[DFT-PBEsol] a 5-atom Pt cluster on graphene, unreacted with the surface (remark: the same calculation in r2SCAN+rVV10 missed its lab check; the flat form may be barely stable, or a saddle): energy of the heaped or upright form less the flat-lying form = -1.83 eV
[LAK on r2SCAN geometries] amorphous phase of In-Ga-Zn-O with 1:2:1 cation stoichiometry, In atom (neighbours O at 2.08, 2.09, 2.16, 2.18 and 2.25 Å; nearest metal Ga at 3.18 Å; 4.52 Å from the defect) at an O vacancy (charge +1; the missing O was bonded to 1 In, 2 Ga and 1 Zn; nearest metals Ga at 1.8 Å, In at 1.9 Å, Ga at 2.5 Å, Zn at 2.6 Å and Ga at 3.8 Å) (remark: a learned potential made the glass; this form is never the stable one in HSE06): net s spin on the atom (in its PAW sphere) = 0.003 electrons, net p spin on the atom (in its PAW sphere) = 0.001 electrons, net d spin on the atom (in its PAW sphere) = 0.000 electrons
[DFT-r2SCAN] bcc Mo(111) surface with one H adatom per surface cell, lateral cell area of 155 Å²: mean Mo-H bond length between added atoms and the substrate = 1.91 Å
[r2SCAN-D4//ωB97X-D3(BJ)] the gas-phase dissociative ionization e⁻ + IrCp(N2) → IrCp + N2⁺ + 2 e⁻ (remark: not checked against measurements): thermochemical threshold energy at 0 K = 17.41 eV
[LAK on r2SCAN geometries] amorphous InGaZnO4, O atom (bonded to 2 In, 1 Ga and 1 Zn at 2.00 to 2.29 Å), defect-free quenched configuration #2 (remark: such values missed their lab check; a learned potential made the glass): quadrupole coupling C_Q of ¹⁷O = 2.22 MHz
[PBEsol ΔSCF on r2SCAN+rVV10 geometries] pristine monoclinic HfO2(-111), surface Hf atom (bonded to 6 O, and to C of the adsorbate; 1.4 Å below the adsorbate-free surface's top heavy atom) beside intact adsorbed Ru(EtCp)2, surface coverage 0.76 nm⁻² (remark: its lab check passed, but had no case like this; its calibration, in a metal, may not carry over; less sure for a transition metal in a compound): core-level Hf 4f7/2 binding energy (from the vacuum level of the adsorbate-free surface, calibrated to one measured line) = 21.28 eV
[B2GP-PLYP-D3(BJ)//ωB97X-D3(BJ)] gas-phase bond fission of ZnBr2 yielding ZnBr + Br (remark: not checked against measurements): bond dissociation energy at 0 K = 3.77 eV
[r2SCAN+rVV10] the 180° domain wall on (11-20) in wurtzite ZnS, the armchair inversion boundary, at +4% biaxial strain across the polar axis: mean bond length of Zn (inside a domain) = 2.371 Å, mean bond length of Zn (at the wall) = 2.376 Å, mean bond length of Zn (at the moving wall's transition state) = 2.390 Å
[HSE06-D3(BJ) on r2SCAN+rVV10 geometries] an antiparallel bilayer of PtS2 midway between AbC AcB and AbC BaC stacking, under a vertical pressure of 8 GPa, sites lettered from the bottom, anions in capitals (remark: not checked against measurements; sensitive to the layer spacing, which this method didn't relax): energy (enthalpy) relative to AbC AcB stacking = 93.40 meV per unit cell
[DFT-HSE06] beta-SiC, boron incorporated on the carbon sublattice neighboring boron incorporated on the silicon sublattice, energetically preferred configuration in each charge state (remark: not checked against measurements): lowest principal value of the elastic dipole (positive if it expands the crystal) (charge 0) = -0.2 eV, middle principal value of the elastic dipole (positive if it expands the crystal) (charge 0) = 0.1 eV, highest principal value of the elastic dipole (positive if it expands the crystal) (charge 0) = 0.1 eV
[HSE06 ΔSCF on r2SCAN+rVV10 geometries] Al2O3(0001) (α phase, clean surface), Cl atom (in Cl3Ge; bonded to Ge, and to Al of the surface) of reacted GeCl4 (split into Cl3Ge (on Al and O) and Cl (on Al)), surface coverage 0.73 nm⁻² (remark: not checked against measurements; other products may be lower): core-level Cl 2p3/2 binding-energy shift (relative to Cl bonded to Ge in gaseous GeCl4) = -0.78 eV
[r2SCAN+rVV10] initially bare Ru(0001), after adsorbing 1.3 F per nm², 0.76 nm² cell (remark: from a provisional projection): mean F-Ru ICOHP (added F bonded to 3 Ru, in an fcc hollow) = -1.36 eV, mean F-Ru bond order ICOBI (added F bonded to 3 Ru, in an fcc hollow) = 0.16
[DFT-r2SCAN] amorphous phase of In-Ga-Zn-O with 10:1:1 cation stoichiometry, O atom (bonded to 3 In; 3.13 Å from the defect) at an O vacancy (charge 0; the missing O was bonded to 3 In; nearest metals In at 1.9 Å, In at 2.0 Å, In at 2.3 Å, In at 3.5 Å and In at 3.8 Å) (remark: not checked against measurements; a learned potential made the glass; it may ionize in a larger cell; with the core hole its sign may differ): initial-state O 1s binding-energy shift (relative to its element's mean in the defect-free film) = -0.24 eV, initial-state O 1s binding-energy shift (relative to the same atom without the defect) = 0.06 eV
[DFT-r2SCAN] α-quartz SiO2 (P3_221, #154), carbon incorporated on the silicon sublattice neighboring fluorine incorporated on the oxygen sublattice, charge -1, C1 symmetry, local vibrational mode: the 2nd highest of 3, in a phonon gap: angle of the motion from the c axis (for the defect's C) = 52 degrees
[RPBE//rev-vdW-DF2] CH3OH(ads) → CH3O(ads) + H(ads) on Si-terminated Mo3Si(110) (remark: not checked against measurements): reaction energy (each species adsorbed separately) = -0.29 eV
[DFT-r2SCAN] AlNi (Pm-3m, #221), substitutional Nb on the Al sublattice at an anti-phase boundary on (110), 1/2[1-11] translation, with the structure then moved off ideal parallel to the fault plane: Bader charge of Nb (on the site nearest the fault plane) = 0.94 e, distance from Nb to its nearest atom (on the site nearest the fault plane) = 2.481 Å, Bader charge of Nb (far from the fault) = 1.10 e, distance from Nb to its nearest atom (far from the fault) = 2.508 Å, relaxation volume (far from the fault) = 7.1 Å³
[r2SCAN+rVV10] zincblende Zn0.67Mg0.33O with 2.08% Ti and 2.08% charge-compensating vacancies on the cation sublattice, relaxed lattice parameters and positions (zero stress), one Zn30Mg16TiO48 SQS, no configurational averaging: effective coordination number of Zn = 4.0, mean bond length of Zn = 1.969 Å, effective coordination number of Mg = 4.0, mean bond length of Mg = 1.956 Å, effective coordination number of Ti = 3.9, mean bond length of Ti = 1.827 Å
[PBE0-D3(BJ) on r2SCAN+rVV10 geometries] organosilicate glass (SiCOH) with two methyl groups to three Si (modelled as Si27C18O45H54), reaction Si-CH3 + HBr → Si-Br + CH4 of one molecule with one Si-CH3 bond, lowest found in a search over such bonds (remark: barely checked against measurements; the glass is a bond-switching model; probably about 0.2 eV too low, to judge by coupled cluster on molecules): transition-state energy (relative to the free gas and the empty glass) = 1.23 eV
[r2SCAN with semicore states] amorphous phase of In-Ga-Zn-O with 1:3:6 cation stoichiometry, Ga atom (bonded to 4 O at 1.82 to 1.91 Å), defect-free quenched configuration #1 (remark: such values missed their lab check; a learned potential made the glass): quadrupole coupling C_Q of ⁷¹Ga = 12.6 MHz
[DFT-PBEsol] MnP-type NiSi (Pnma), W migration by the vacancy mechanism, path: the lowest for long-range travel along one line, on Ni's site, paired with a vacancy of Ni (remark: a rival form or path lies close; not checked against measurements): migration volume (positive if pressure raises the barrier) = -4.0 Å³, slope of the migration barrier with tensile biaxial strain in the (001) plane = -194 meV/%, slope of the migration barrier with tensile strain under uniaxial stress along [100] = 59 meV/%
[DFT-PBEsol] gadolinium-doped HfO2 in the polar Pca2_1 phase, Gd on 6.25% of cation sites with compensating V_O on 1.56% of O sites, (001) layer strained biaxially by -2%, random alloy modelled by a single Hf30Gd2O63 SQS, no domain walls, long axis as 1 and polarization direction as 3, fluorite taken as the nonpolar reference (remark: not checked against measurements): elastic constant C44 = 88 GPa, elastic constant C55 = 89 GPa, elastic constant C66 = 132 GPa
[r2SCAN + Boltzmann transport with a constant mean free path] CuHf2Sb3 (P-4m2, #115), r2SCAN-optimized geometry (remark: not checked against measurements): transverse orbital magnetoresistance Δρ/ρ (averaged over three axes, with field times mean free path at 100 T nm) = 1.3 %, transverse orbital magnetoresistance Δρ/ρ (averaged over three axes, with field times mean free path at 1000 T nm) = 49 %, longitudinal orbital magnetoresistance Δρ/ρ (averaged over three axes, with field times mean free path at 100 T nm) = 0.46 %, longitudinal orbital magnetoresistance Δρ/ρ (averaged over three axes, with field times mean free path at 1000 T nm) = 6.9 %
[BEEF-vdW on rescaled rev-vdW-DF2 geometries] one C solute atom at a top-plane substitutional site of the Rh(211) stepped surface, structural relaxation displaces carbon from the site (remark: the same calculation in rev-vdW-DF2 missed its lab check on pure metals): substitution energy (C taken from gaseous CH4 minus 2 H2, Rh returned to solid Rh) = 1.51 eV, segregation energy (from the like site 4.5 Å deep, negative if this site is favored) = -1.95 eV
[rev-vdW-DF2] reaction Ir(EtCp)(cod)* → Ir(cyclo[CCH2CH2CHCHCH2CH2CH])(EtCp)* + H* on Ir(111) precovered with 3.7 NH per nm², 1.61 nm² cell, cod: 1,5-cyclooctadiene (remark: this method missed its lab check on clean surfaces' barriers; the search may have missed a lower arrangement of the layer; it binds differently on the clean surface): energy of the transition state less that on the clean surface, both relative to the gas = 0.36 eV
[HSE06-D3(BJ)//r2SCAN+rVV10] otherwise H-covered Si(001) with a (2×1) reconstruction, reaction SiH2Cl2(g) → SiHCl2* + H* (dissociative adsorption; SiHCl2 goes to the Ge atom and H to the Si atom) at the two atoms of one dimer (bare Si and bare Ge), A = 2.36 nm² per surface cell (remark: r2SCAN+rVV10 missed its lab check on barriers): activation barrier (from the adsorbed state) = 0.20 eV, transition-state energy (relative to the separated reactants) = -0.33 eV, reverse barrier = 2.03 eV, overall barrier (largest rise from any state to a later one) = 0.20 eV
[DFT-r2SCAN] beta-Si3N4, carbon incorporated on the silicon sublattice neighboring hydrogen at an interstitial site, spin-polarized, total moment 1 μB at charge state 0 and 0 μB at charge state -1, not the lowest-energy structure but a metastable one at charge state -1 (remark: one charge is never the lowest (negative U); it has rearranged away from the named sites): mass-weighted displacement ΔQ between the charge states (0/-1) = 3.30 amu^½ Å, largest displacement of an atom between the charge states (0/-1) = 0.54 Å
[ωB97M(2)//PBE0-D3(BJ)] gas-phase reaction [InMe2Et]2 → 2 InMe2Et: dissociation enthalpy at 298 K = 41.2 kJ/mol
[r2SCAN+rVV10] iron-doped ZrO2 in the polar Pca2_1 phase, Fe on 18.8% of cation sites with compensating V_O on 4.69% of O sites, zero stress, single Zr26Fe6O61 SQS, homogeneous polarization switching via the tetragonal phase (remark: this method missed its lab check; includes an atom's hop to another site; probably an upper bound; an electronic state is unsure; real films switch at far lower fields): intrinsic coercive field from the path's steepest slope (forward) = 7.8 MV/cm, intrinsic coercive field from the path's steepest slope (backward) = 18.1 MV/cm
[DFT-r2SCAN] amorphous phase of In-Ga-Zn-O with 4:2:3 cation stoichiometry, O atom (bonded to 2 In and 2 Zn at 1.96 to 2.22 Å), defect-free quenched configuration #2 (remark: such values missed their lab check; a learned potential made the glass): quadrupole coupling C_Q of ¹⁷O = -1.47 MHz, field-gradient asymmetry η = 0.61
[ωB97M-V//r2SCAN+rVV10] (100) face of β-ZrF4, ligand transfer F* + AlCl(CH3)2 → CH3* + AlFCl(CH3), which hands CH3 to a top Zr atom (originally bonded to 6 F; already with 2 CH3 in place of as many F), surface area of 1.54 nm² per cell (remark: not checked against measurements; the ligand ends on another atom): reaction energy (from the separated reactants to the separated products) = 1.27 eV, desorption energy of the gaseous product = 0.61 eV
[LC-ωPBE-D3(BJ)/SMD//B3LYP-D4] the aqueous cleavage of the Si-C bond of Si(OH)3-C≡CH (a cluster model of a low-k film, as made or after a plasma) by OH⁻, 3 further explicit waters, etchant at 1 mol/L, associative path (remark: this method missed its lab check): Gibbs energy barrier at 25 °C (largest rise from the reactants or any minimum reached first) = 57.9 kJ/mol, log10 of the Eyring rate per bond in s⁻¹ (25 °C, 1 mol/L of etchant) = 2.7
[r2SCAN+rVV10//rev-vdW-DF2] cyclo[CH(SiI2)CHCHCHCH] adsorbed on Si/Ti-terminated Ti5Si3(0001) (remark: the same calculation in rev-vdW-DF2 missed its lab check; the surface itself rearranges; run without spin, with rev-vdW-DF2's change with spin added; the program warned about an electronic state): formation energy (against HI(g), SiH4(g), CH4(g) and H2(g)) = 1.93 eV